Calculated properties

At the HSE06-D3(BJ) on r²SCAN+rVV10 geometries level, one O2 molecule on free-standing monolayer 1H-MoS2 with two S vacancies, one in each face and as close as they can be (in its physisorption well) (remark: the molecule can also react with the sheet) shows a total magnetic moment of 2 μ_B and a calculated Γ–Γ electronic gap with 79 membrane atoms per supercell of 1.68 eV.
At the rev-vdW-DF2 level, Al(N,N'-dimethylacetamidinate)(CH₃)₂ on Al-terminated Ni₂Al₃(101̄1) (Me-amd: N,N'-dimethylacetamidinate) shows a ΔZPVE on adsorption of 0.03 eV, a total net Bader charge summed over the adsorbate atoms of -1.68 e, a work function change upon adsorption at one adsorbate per 1.21 nm² of -0.13 eV and a highest-frequency harmonic mode of the adsorbate of 3007 cm^-1.
According to rev-vdW-DF2, the decomposition of Si₂H₆* to SiH₃SiH₂* + H* over silicon-terminated tetragonal MoSi₂(112) with preadsorbed bromine (6.5 atoms/nm²) (1.24 nm² cell) (remark: not checked against measurements; the surface itself rearranges; the layer rearranges into a higher form than its reference, and a lower one may exist; the layer has a lower arrangement that the search missed) has a reaction energy with each species adsorbed separately of -0.05 eV.
At the HISS level, a substitutional Mo impurity at the Ge site (Mo_Ge) in rutile germanium(IV) oxide [#136] (net spin 2 μB at charge 0 and 3 μB at charge -1) (remark: such values missed their lab check) shows an emission FWHM at 0 K for hole capture in charge state -1 of 0.66 eV.